Formula  Symmetry  Method  Work function [eV]
Al₄Zr₂C₅(0001) slab  R3̄m  r²SCAN+rVV10  4.3